Calculated properties

1. (11-1) Mg₃PtO₂(BO₃)₂ surface (No. 12), terminated by O over 2 O: r2SCAN calculated energy gap at the surface 0.99 eV
2. (11-1) SrV(PO₄)₂ surface (No. 12), terminated by O over a half-occupied layer of Sr and PO: r2SCAN+U calculated energy gap at the surface 1.11 eV
3. BaPd2O3 (I41/amd), (001) surface, ending in half a plane of Pd over BaO3: r2SCAN calculated energy gap at the surface 0.27 eV
4. (001) Ag₂In₂Te₃S surface (No. 5), terminated by a half-occupied layer of Te over Ag: r2SCAN+rVV10 calculated energy gap at the surface 0.50 eV
5. SrZn(CO3)2 (R-3), (01-12) surface, ending in half a plane of O over C, O, half a plane of O and SrZn: r2SCAN calculated energy gap at the surface 4.72 eV
6. (112) BaPdF₄ surface (No. 140), terminated by F over 2 F: r2SCAN calculated energy gap at the surface 1.37 eV
7. BaUTiO6 (P21/c), (001) surface, ending in O over TiO: r2SCAN calculated energy gap at the surface 2.31 eV
8. (100) Ba₅As₄ surface (No. 64), terminated by As over 2 Ba: r2SCAN+rVV10 calculated energy gap at the surface 0.80 eV
9. (101) tetragonal gadolinium niobate surface, terminated by GdO over O: r2SCAN calculated energy gap at the surface 4.19 eV
10. (130) CaTi2O4-type magnesium chromite surface, terminated by O over Mg: r2SCAN+U calculated energy gap at the surface 1.91 eV
11. (010) HgCdSe₂ surface (No. 8), terminated by HgCdSe₂ over HgCdSe₂: r2SCAN+rVV10 calculated energy gap at the surface 0.14 eV
12. (102) MgGa₂SiAs₄ surface (No. 121), terminated by MgGa₂SiAs₄ over MgGa₂SiAs₄: r2SCAN calculated energy gap at the surface 1.02 eV
13. (110) YGaF₆ surface (No. 225), terminated by 2 F over YGaF₂: r2SCAN calculated energy gap at the surface 3.72 eV
14. (100) InMoO₄ surface (No. 14), terminated by O over Mo: r2SCAN+U calculated energy gap at the surface 0.97 eV
15. (010) Mg₂WO₅ surface (No. 63), terminated by 2 O over 2 Mg: r2SCAN calculated energy gap at the surface 2.85 eV
16. (100) strontium lutetium oxide surface (No. 62), terminated by a half-occupied layer of Sr over O: r2SCAN calculated energy gap at the surface 2.34 eV
17. (100) C₆H₁₅NO₈ surface (No. 4), terminated by H (out of HO) over H, O (out of HO) and H: r2SCAN+rVV10 calculated energy gap at the surface 5.04 eV
18. SrCd2As2 (P-3m1), (10-12) surface, ending in As over Cd: r2SCAN+rVV10 calculated energy gap at the surface 0.69 eV
19. (11-1) Ag₂ZnMnO₄ surface (No. 10), terminated by O over O and Ag₂ZnMn: r2SCAN+U calculated energy gap at the surface 0.46 eV
20. marcasite-type RuSb2 (Pnnm), (001) surface, ending in RuSb2 over RuSb2: r2SCAN calculated energy gap at the surface 0.00 eV
21. Zn2Ni3O8 (P63mc), (10-10) surface, ending in 2 O over Zn2NiO: r2SCAN+U calculated energy gap at the surface 0.00 eV
22. (001) Cs₂MgCl₄ surface (No. 62), terminated by Cs over 2 Cl: r2SCAN+rVV10 calculated energy gap at the surface 5.56 eV
23. (110) MgFeAlO₄ surface (No. 91), terminated by a half-occupied layer of Mg over FeAlO₃: r2SCAN+U calculated energy gap at the surface 1.76 eV
24. Sr3Ti2O5F4 (I4/mmm), (101) surface, ending in half a plane of Sr over O: r2SCAN calculated energy gap at the surface 2.02 eV
25. (001) Ba₄MgSi₂N₆ surface (No. 70), terminated by Ba over Ba and 2 N: r2SCAN (remark: The ionisation energy lies outside the usual range, so it may be wrong) calculated energy gap at the surface 0.36 eV
26. (010) LaPtO₃ surface (No. 57), terminated by LaO₂ over Pt: r2SCAN calculated energy gap at the surface 0.00 eV
27. (001) Ca₂FeGaO₅ surface (No. 62), terminated by 2 O over O: r2SCAN+U calculated energy gap at the surface 2.28 eV
28. TeSe2 (C2), (100) surface, ending in Se over Te: r2SCAN+rVV10 calculated energy gap at the surface 0.76 eV
29. (011) YAgSe₂ surface (No. 19), terminated by Ag over Se: r2SCAN calculated energy gap at the surface 1.39 eV
30. (112) Ba₃Cu₂O₅ surface (No. 71), terminated by a half-occupied layer of BaO over Cu: r2SCAN calculated energy gap at the surface 0.44 eV
31. (011) RbTiBr₃ surface (No. 2), terminated by RbBr over 2 Br: r2SCAN+U+rVV10 calculated energy gap at the surface 2.16 eV
32. K(H₂SO₄)(HSO₄) (No. 14), (001) surface, terminated by H over O (out of KO₂), a half-occupied layer of S₂O₂, 2 O, H, O, H, O, O, S, KO (out of KO₂) and H: r2SCAN calculated energy gap at the surface 6.54 eV